Computed values

## Sn₂AgMgSr (I4̄m2)
PET-OMat-S (machine-learned potential) results
wavenumber of the lowest-lying optical phonon at the Brillouin zone centre (negative if imaginary): 38.88 cm-1

## AlAgTe₂O₈ (C2/m)
MACE-MPA-0 (machine-learned potential) results
wavenumber of the lowest-lying optical phonon at the Brillouin zone centre (negative if imaginary): 41.32 cm-1

## In₂Sr₂O₅ (P4/mmm)
r²SCAN results
wavenumber of the lowest-lying optical phonon at the Brillouin zone centre (negative if imaginary): -79.02 cm-1

## Zr₂HfSc (Cmmm)
GGA-PBEsol results
wavenumber of the lowest-lying optical phonon at the Brillouin zone centre (negative if imaginary): 50.92 cm-1
λ_e-ph: 1.137
mean free path l_e of conduction electrons at 300 K: 1.933 nm

## KLiO (R3m)
MACE-MPA-0 (machine-learned potential) results
wavenumber of the lowest-lying optical phonon at the Brillouin zone centre (negative if imaginary): 155.4 cm-1

## BiSnPd₄ (F4̄3m)
HISS results
wavenumber of the lowest-lying optical phonon at the Brillouin zone centre (negative if imaginary): -97.37 cm-1

## InCoIrSc (F4̄3m)
GGA-PBEsol results
wavenumber of the lowest-lying optical phonon at the Brillouin zone centre (negative if imaginary): 160.6 cm-1

## V₂CSn MAX phase
GGA-PBEsol results
wavenumber of the lowest-lying optical phonon at the Brillouin zone centre (negative if imaginary): 76.02 cm-1

## hexagonal Ge2Bi2Te5 (P-3m1)
r2SCAN+rVV10 results
wavenumber of the lowest-lying optical phonon at the Brillouin zone centre (negative if imaginary): -51.26 cm-1

## ZrZn5 (Cmmm)
GGA-PBEsol results
wavenumber of the lowest-lying optical phonon at the Brillouin zone centre (negative if imaginary): 88.28 cm-1

## AuNb₃N (Pm3̄m)
MACE-MPA-0 (machine-learned potential) results
wavenumber of the lowest-lying optical phonon at the Brillouin zone centre (negative if imaginary): 99.29 cm-1

## PtSn₂SSe₅ (P3m1), external pressure of 6 GPa
rVV10 results
wavenumber of the lowest-lying optical phonon at the Brillouin zone centre (negative if imaginary): 35.56 cm-1

## In₄AsPSb₂ (Cm)
GGA-PBEsol results
wavenumber of the lowest-lying optical phonon at the Brillouin zone centre (negative if imaginary): 32.79 cm-1

## RhLiNa₂H₆ (P3̄m1), +0.8% (0001) biaxial strain
r²SCAN results
wavenumber of the lowest-lying optical phonon at the Brillouin zone centre (negative if imaginary): 131.0 cm-1

## NaCuO (I4/mmm)
r²SCAN results
wavenumber of the lowest-lying optical phonon at the Brillouin zone centre (negative if imaginary): 74.45 cm-1
directionally averaged lattice thermal conductivity κ_L at 300 K: 5.165 W/m·K
phonon thermal conductivity κ_ph in the plane normal to c at 300 K: 5.200 W/m·K
κ_L,c(300 K): 5.093 W/m·K
Tr(κ_L)/3 at 300 K with zero isotopic mass variance: 5.207 W/m·K

## AlPSe3 (C2/m)
r2SCAN+D3(BJ) results
wavenumber of the lowest-lying optical phonon at the Brillouin zone centre (negative if imaginary): 41.76 cm-1